1. Ca1 Ge1 I1 S1 (#164): r²SCAN+rVV10 bulk modulus 27 GPa
2. TiNbS2 (Imm2): GGA-PBEsol bulk modulus 178 GPa
3. Hg(NH2)Cl (Pmma): r²SCAN+rVV10 bulk modulus 38 GPa
4. Cu2Al3 (P-3m1): r2SCAN meta-GGA bulk modulus 118 GPa
5. Rh2 W1 (#63): r2SCAN meta-GGA bulk modulus 311 GPa
6. spinel cadmium aluminum sulfide (#227): r2SCAN meta-GGA bulk modulus 88 GPa; vs measured: CdAl2S4 (tetragonal, I-4): bulk modulus = 44.6 GPa
7. Al1 Ru3 Sc4 (#229): r2SCAN meta-GGA bulk modulus 134 GPa
8. Ga2 N4 Si1 Zn1 (#121): r2SCAN meta-GGA bulk modulus 207 GPa
9. Bi1 C4 Ti8 (#12): r2SCAN meta-GGA bulk modulus 151 GPa
10. Re1 W1 (#129): GGA-PBEsol bulk modulus 343 GPa
11. Al1 Ga12 In1 N14 (#26): r2SCAN meta-GGA bulk modulus 193 GPa
12. F1 N4 Ti4 (#139): r2SCAN meta-GGA bulk modulus 251 GPa
13. Y9CdTaMo5O32 (P2): GGA-PBEsol bulk modulus 120 GPa
14. Al4SiS8 (I-4m2): r2SCAN meta-GGA bulk modulus 42 GPa
15. Hf2Ir5AlB2 (P4/mbm): GGA-PBEsol bulk modulus 270 GPa
16. magnesium polonide (#186): r²SCAN+rVV10 bulk modulus 33 GPa
17. Ge1 Li1 Te2 (#2): r2SCAN meta-GGA bulk modulus 19 GPa
18. Br2 Cl1 Mg1 Na1 (#62): r2SCAN meta-GGA bulk modulus 31 GPa
19. Ni2 O6 Si1 (#162): r²SCAN+U+rVV10 bulk modulus 288 GPa
20. As1 Ga1 Li1 Se1 Si3 Zn1 (#166): r2SCAN meta-GGA bulk modulus 69 GPa
21. Al1 Cd1 Sb1 Te1 (#160): r²SCAN+rVV10 bulk modulus 49 GPa
22. Al1 Ho5 In3 (#193): GGA-PBEsol bulk modulus 64 GPa
23. PrPa2Ni3 (Cmcm): r2SCAN meta-GGA bulk modulus 93 GPa
24. Pt3B2 (R-3c): r2SCAN meta-GGA bulk modulus 256 GPa
25. Li1 Te2 Zr1 (#164): r²SCAN+D4 bulk modulus 45 GPa
26. As2 I1 Sb5 Ta10 (#6): r²SCAN+rVV10 bulk modulus 121 GPa
27. Mg1 Sc3 Y4 (#187): GGA-PBEsol bulk modulus 45 GPa
28. Cu4Co3GaO8 (R-3m): r²SCAN+U bulk modulus 193 GPa
29. ScZrTiB6 (P6mm): r2SCAN meta-GGA bulk modulus 230 GPa
30. B3 Cu1 S3 Se1 (#71): r2SCAN meta-GGA bulk modulus 89 GPa
31. Li4CoGa2 (R-3m): r2SCAN meta-GGA bulk modulus 41 GPa
32. Ga3 P2 Se1 (#164): r²SCAN+rVV10 bulk modulus 50 GPa